Calculated properties

Compound	Space group	Theory	Remark	Result
AlCaGeH	P3m1, no. 156	DFT (PBEsol)	-	static dielectric constant κ 23.4
Tl₂Na₂TiTe₄ (thallium sodium titanium telluride)	C222, no. 21	AM05	doubtful: it includes the strain energy of another functional's geometry	formation enthalpy -0.52 eV atom⁻¹